{"compound": "(0001) face of beta-Si3N4 carrying 6.0 NH2 sites and 6.0 NH sites per nm²", "system": "band of the symmetric N-H stretch of weakly hydrogen-bonded NH2 bonded to Si (2 modes per cell) at the reacting site after the step N-H* + Mo(NtBu)2(NMe2)2 → N-Mo(NtBu)2(NMe2)* + HNMe2, supercell cross-section 1.5 nm²", "method": "r²SCAN+rVV10", "remark": "the product may have lower forms", "mean bond distance of the stretching bonds [angstrom]": 1.013, "Cartesian harmonic force constant k coupling the two atoms along their bond [eV/Å²]": 41.1, "H···N hydrogen-bond length [angstrom]": 2.45}
{"compound": "initially bare TiN(100), then modified (N replaced by O: 11.2 per nm²)", "system": "recoil ejection of TiO from the surface, kick along the outward normal to the group TiO as a whole with ligands that it shared with its neighbours, which has 4 Ti-O and 3 O-Ti bonds to the surface and whose Ti lies 0.88 Å below the highest atom, 0.71 nm² cell at 0 K, one trajectory after a recoil of 7.328 eV, the departing fragment being the kicked atoms with any ligands that hung on them, less any that have broken away", "method": "r²SCAN molecular dynamics", "kinetic energy of the departing fragment along the surface normal at t = 175.71 fs [eV]": 0.27, "kinetic energy of the departing fragment along the surface normal at t = 178.51 fs [eV]": 0.26}
{"compound": "F-covered AlN(0001) (3 F per 4 topmost Al)", "system": "surface F atom (bonded to Al; 0.1 Å below the adsorbate-free surface's top heavy atom; F-Al 1.68 Å) beside intact adsorbed HCl, at a coverage of 1.00/nm²", "method": "r²SCAN ΔSCF on r²SCAN+rVV10 geometries", "remark": "its lab check passed, but had no case like this; the slab has an unscreened polarization field; the slab's own field lowers the top's lines by roughly 0.55 eV against the substrate's; at best metastable, as a reacted form is lower; a bond of the surface opens", "F 1s binding energy (referenced to the vacuum level of the adsorbate-free surface, calibrated to one measured line) [eV]": 690.85}
{"compound": "interstitial H near the interface of amorphous SiO2 on monolayer MoS2", "system": "0.4 Å into the monolayer MoS2 from interface 1, bonded to 1 O at charge +1, bonded to 1 H at charge -1", "method": "TASK", "remark": "one site in one model; includes a wider rearrangement of the stack; the defect moves or rebonds away from this site; its depth differs with its charge; the same calculation in HSE06 missed its lab check", "(+1/-1) charge transition level above the VBM of monolayer MoS2 [eV]": 1.03}
{"compound": "reactant complex of the gas-phase ligand exchange Cu(dmap)2 + BCl3 → Cu(dmap)Cl + BCl2OCH(CH2N(CH3)2)(CH3)", "system": "doublet; dmap: 1-dimethylamino-2-propoxide", "method": "PBE0-D3(BJ)//ωB97X-D3(BJ)", "remark": "not checked against measurements", "enthalpy at 298 K with respect to the infinitely separated reactants [kJ/mol]": -174.9}
{"compound": "underdense amorphous InGaZnO4 of density 5.24 g/cm³", "system": "Zn atom (neighbours O at 1.96, 2.05, 2.06 and 2.07 Å; nearest metal In at 3.10 Å; 2.22 Å from the defect) at an O vacancy with one H 2.5 Å away (charge 0; as H on metal; the missing O was bonded to 1 In, 1 Ga and 1 Zn; the metals nearest to the vacant site are In at 2.0 Å, Zn at 2.2 Å, In at 2.6 Å, Ga at 3.1 Å and Zn at 3.1 Å)", "method": "DFT (r2SCAN)", "remark": "a learned potential made the glass; this form is never the stable one in HSE06", "local s spin magnetization inside the PAW sphere [electrons]": 0.006, "p-orbital spin population in the atom's PAW sphere [electrons]": 0.015, "n_d↑ − n_d↓ in the atom's PAW sphere [electrons]": 0.015}
{"compound": "O-vacancy–2H complex near the interface of a HfO2 overlayer on Si(001)", "system": "2.7 Å deep in a-HfO2 from interface 1 (top (001) surface of Si)", "method": "TASK", "remark": "one site in one model; shallow levels aren't counted", "stable charge state q for E_F = E_V (Si) [e]": 2, "stable charge state at the Si CBM [e]": 0.00}
{"compound": "baddeleyite-type hafnium oxide", "system": "Ni_i, net spin moment: 0 μB for charge +2, 1 μB for charge +1", "method": "hybrid DFT (HSE06)", "offset ΔQ of the potential energy curve minima for charge states +2 and +1 [amu^½ Å]": 2.13, "maximum ionic displacement between the +2 and +1 charge states [angstrom]": 0.14}
{"compound": "Sr,Ta-codoped polar orthorhombic HfO2 (Pca2₁) with 6.25% Sr and 12.5% Ta on the cation sites", "system": "zero pressure, one Hf26Ta4Sr2O64 SQS", "method": "DFT (r2SCAN)", "remark": "not checked against measurements", "one third of the trace of the optical dielectric tensor": 4.76}
{"compound": "clean Ta(110)", "system": "ordered monolayer of the carboxylic acid C12H25NO2 (R-COOH → RCOO* + ½ H2, R = 11-aminoundecyl), 5.21 molecules/nm², 2 per cell", "method": "BEEF-vdW on rev-vdW-DF2 geometries", "remark": "not checked against measurements", "substrate workfunction (WF) before SAM deposition [eV]": 5.01}
{"compound": "amorphous In-Ga-Zn-O (In:Ga:Zn = 2:1:3)", "system": "O atom (bonded to 1 In and 4 Zn; 3.39 Å from the defect) at interstitial H (charge -1; as a hydroxyl; nearest metals Zn at 2.3 Å, Zn at 2.3 Å, Zn at 2.5 Å, Zn at 2.6 Å and Zn at 2.8 Å)", "method": "HSE06 on r²SCAN geometries", "remark": "such values missed their lab check; a learned potential made the glass; metals trap two of the electrons, and in HSE06 such forms are almost never as stable as charge +1; includes a lasting rearrangement of the glass", "C_Q(¹⁷O) [MHz]": 3.45}
{"compound": "4H-silicon carbide", "space_group": "P6_3mc, hexagonal", "system": "Cl_C–C_Si complex, hk configuration, C(h) and Si(k) sites, total magnetic moment 0 μ_B for q = +1 and 1 μ_B for q = 0", "method": "HISS", "remark": "such values missed their lab check", "vertical optical ionization energy, electron to the conduction band, initial charge state 0 [eV]": 1.50, "vertical emission energy for radiative capture of a hole by the defect in charge state 0 [eV]": 2.18, "E_abs for hole photoemission to the valence band from q = +1 (vertical) [eV]": 3.66}